First-principles data

rev-vdW-DF2 run on splitting of CHCHC* into CHC* + CH* on the mixed cobalt/silicon-terminated CoSi(100) surface (remark: not checked against measurements) finished: reaction energy with each species adsorbed separately = 0.82 eV
r2SCAN+rVV10//rev-vdW-DF2 run on Hf(NH)I4/HfN(100) with mixed Hf/N termination (remark: the same calculation in rev-vdW-DF2 missed its lab check; the program warned about an electronic state) finished: E_form using solid Hf and HI, NH3 and H2 gases as references = -11.93 eV
PBE0-D3(BJ)/SMD//B3LYP-D4 run on H3PO4-facilitated water attack on cluster-modeled SiGe (SiH2(GeH3)-GeH3) with Si-Ge bond rupture in an aqueous medium, 3 extra explicit H2O, [etchant] = 1 M, direct, adduct-free alternative to the lowest pathway found (remark: this method missed its lab check; ωB97M-V's barriers for Ge and SiGe are far above those from measured etch rates) finished: ΔG‡ at 25 °C (maximum rise in G from the reactants or any prior minimum) = 128.6 kJ mol⁻¹
optB88-vdW on rev-vdW-DF2 geometries run on clean (-111) surface of monoclinic HfO2, ordered monolayer of the sulfonic acid C4H10O3S (R-SO3H → RSO3* + H*, R = butyl, H* on a surface anion), 4.58 molecules/nm², 2 per cell (remark: not checked against measurements) finished: reaction energy per molecule relative to the uncoated surface and gas-phase molecules (negative = favorable) = -2.84 eV
transition-state theory on optB88-vdW//r2SCAN+rVV10 run on hydroxylated monoclinic ZrO2(-111) with 4.5 bridging OH nm⁻², reaction O-H* + MoOCl4 → O-MoOCl3* + HCl, 10 Pa gas pressure, 1.33 nm² cell (remark: r2SCAN+rVV10 missed its lab check on sticking probabilities; a lower path may exist; includes a rearrangement of the surface) finished: Arrhenius parameter Ea for the rate constant from the adsorbed state at 250 °C = 0.35 eV, log10 of the forward rate constant from the adsorbed state (s⁻¹) at 250 °C = 9.5
r2SCAN+rVV10 run on EtSH adsorbed on Co(0001), with a full layer of H in fcc hollows, adsorbed as the whole molecule, 1.19 per square nanometre finished: minimum nonbonded H(ads)···Co(surf) distance = 2.87 Å
RPBE//rev-vdW-DF2 run on decomposition of surface-bound CH3OH to surface-bound CH3 and OH on silicon-terminated tetragonal WSi2(112) (remark: not checked against measurements) finished: reaction energy with each species adsorbed separately = -2.39 eV
r2SCAN-D4//ωB97X-D3(BJ) run on EI fragmentation IrH(CO)2 + e⁻ → [CO]⁺ + IrH(CO) + 2e⁻ (gas phase) (remark: not checked against measurements) finished: 0 K thermochemical threshold energy = 16.20 eV
rev-vdW-DF2 run on splitting of SiCl3CH2CHCH2* into CH2CHCH2* + SiCl3* on the mixed cobalt/silicon-terminated CoSi2(110) surface (remark: this method missed its lab check; only an estimate, as no saddle converged) finished: reaction barrier measured from the adsorbed reactant = 1.04 eV, ETS relative to the gas-phase reactant = -0.35 eV
r²SCAN run on amorphous In-Ga-Zn-O (In:Ga:Zn = 3:2:1), O atom (bonded to 4 In; 3.59 Å from the defect) at interstitial H (charge -1; as a hydroxyl; nearest metals Ga at 2.4 Å, In at 2.8 Å, In at 2.9 Å, In at 3.1 Å and Ga at 3.1 Å) (remark: such values missed their lab check; a learned potential made the glass; metals trap two of the electrons, and in HSE06 such forms are almost never as stable as charge +1; includes a lasting rearrangement of the glass) finished: C_Q(¹⁷O) = 4.54 MHz, electric-field-gradient (EFG) asymmetry η = 0.32
r²SCAN run on amorphous Ga2O3, Ga atom (neighbours O at 1.86, 1.88, 1.91, 1.94 and 2.07 Å; nearest metal Ga at 2.80 Å; 2.57 Å from the defect) at interstitial H (charge +1; as a hydroxyl; nearest metals Ga at 2.5 Å, Ga at 2.6 Å, Ga at 2.6 Å, Ga at 3.2 Å and Ga at 3.3 Å) (remark: not checked against measurements; a learned potential made the glass; without the cell's charged background, about 0.2 eV higher per unit of positive charge; with the core hole its sign may differ) finished: initial-state Ga 1s core-level shift (CLS) from the mean Ga binding energy in the defect-free film = 0.10 eV, initial-state Ga 1s core-level binding energy shift relative to the same atom in the defect-free structure = 0.21 eV
r²SCAN run on amorphous In-Ga-Zn-O (In:Ga:Zn = 1:1:2), O atom (bonded to 1 In and 3 Zn; 3.57 Å from the defect) at an O vacancy (charge +2; the missing O was bonded to 1 In, 1 Ga and 2 Zn; nearest metals Zn at 1.7 Å, In at 2.3 Å, Ga at 2.5 Å, Zn at 3.1 Å and Zn at 3.3 Å) (remark: not checked against measurements; a learned potential made the glass; includes a lasting rearrangement of the glass; without the cell's charged background, about 0.2 eV higher per unit of positive charge; with the core hole its sign may differ) finished: initial-state O 1s core-level shift (CLS) from the mean O binding energy in the defect-free film = -0.33 eV, initial-state O 1s core-level binding energy shift relative to the same atom in the defect-free structure = -0.18 eV
scalar-relativistic Hartree-Fock run on neutral Ar atom interacting with a neutral Zn atom in vacuum, lowest-lying state found, measured from the free-atom dissociation limit (remark: not checked against measurements) finished: interatomic potential energy U(r) at r = 0.2 Å = 10139.0 eV, interatomic potential energy U(r) at r = 0.25 Å = 6271.9 eV, interatomic potential energy U(r) at r = 0.3 Å = 4035.1 eV, interatomic potential energy U(r) at r = 0.35 Å = 2721.2 eV, interatomic potential energy U(r) at r = 0.4 Å = 1921.0 eV, interatomic potential energy U(r) at r = 0.45 Å = 1407.6 eV
r2SCAN ΔSCF on r2SCAN+rVV10 geometries run on pristine RuAl(110), surface Ru atom (bonded to 6 Al and 4 Ru, and to 2 C of the adsorbate; 0.2 Å above the adsorbate-free surface's top heavy atom) beside intact adsorbed W(CO)6, surface coverage 1.00 nm⁻² (remark: its lab check passed, but had no case like this; at best metastable, as a reacted form is lower) finished: ΔBE(Ru 3d5/2) vs. the substrate peak = 0.58 eV, Ru 3d5/2 initial-state shift vs. the substrate line = 0.51 eV, final-state component of the Ru 3d5/2 CLS (referenced to the substrate line) = 0.07 eV
a collision-limit estimate on ωB97M(2)//PBE0-D3(BJ) run on gas-phase reaction Hf(NH2)4 → Hf(NH2)3 + NH2 (remark: not checked against measurements) finished: log10(k∞,max/s⁻¹) at 200 °C = -30.9, log10(k∞,max/s⁻¹) at 300 °C = -22.5, log10(k∞,max/s⁻¹) at 400 °C = -16.5
r2SCAN ΔSCF run on indium zinc oxide (amorphous, 1 In per 2 Zn), In atom (neighbours O at 2.03, 2.15, 2.23 and 2.23 Å; H at 1.79 Å; nearest metal Zn at 2.87 Å; 1.79 Å from the defect) at an O vacancy holding one H (charge -1; as H on metal; the missing O was bonded to 4 In; nearest metals In at 1.9 Å, In at 2.2 Å, In at 2.3 Å, In at 2.7 Å and Zn at 2.9 Å) (remark: not checked against measurements; a learned potential made the glass; it may ionize in a larger cell; metals trap two of the electrons, and in HSE06 such forms are almost never as stable as charge +1; without the cell's charged background, about 0.2 eV higher per unit of positive charge) finished: In 3d core-level shift (CLS) from the mean In binding energy in the pristine film = -0.04 eV